Simulation summary

α-Al2O3 (space group R-3c), interstitial Mo, net spin 2 μB at charge +4 and 3 μB at charge +3 | r²SCAN (remark: the same atoms are lower as another defect; an unsure charge correction; such energies were too low in their lab check) | classical (Franck-Condon) emission energy for radiative electron capture at charge +4: 5.31 eV | vertical photoionization energy for hole emission from charge state +4: 1.84 eV
monoclinic hafnium oxide, copper in an interstitial position complexed with a lanthanum-on-hafnium substitution, spin state with total moment 0 μB for defect charge +2 and 1 μB for defect charge +1, metastable form of the defect at charge +1 | HISS (remark: such values missed their lab check) | classical (Franck-Condon) emission energy for radiative electron capture at charge +2: 4.08 eV | vertical absorption energy for exciting an electron from the defect at charge +1 to the conduction band: 6.44 eV
monoclinic ZrO2 (space group P21/c), Pt on Zr's site, net spin 1 μB at charge -3 and 0 μB at charge -4, in a metastable form at charge -3 | r²SCAN (remark: it has rearranged away from the named sites; one charge is never the lowest (negative U); the host also self-traps holes; such energies were too low in their lab check) | vertical photoluminescence energy for hole capture at charge -4: 1.67 eV | vertical photoionization energy for hole emission from charge state -3: 4.14 eV
β-Si3N4 (space group P63/m), vacancy of Si next to interstitial H, net spin 1 μB at charge -2 and 0 μB at charge -3 | r²SCAN (remark: one charge is never the lowest (negative U); such energies were too low in their lab check) | classical (Franck-Condon) emission energy for radiative electron capture at charge -2: 2.52 eV | vertical absorption energy for exciting an electron from the defect at charge -3 to the conduction band: 3.65 eV | vertical photoluminescence energy for hole capture at charge -3: 1.34 eV | vertical photoionization energy for hole emission from charge state -2: 2.47 eV
diamond cubic Si (space group Fd-3m), Ga on Si's site next to In on Si's site, net spin 1 μB at charge -1 and 0 μB at charge -2 | r²SCAN (remark: the pair isn't bound at some charges; one charge would lose its carrier to a band; such energies were too low in their lab check) | vertical photoluminescence energy for hole capture at charge -2: 0.73 eV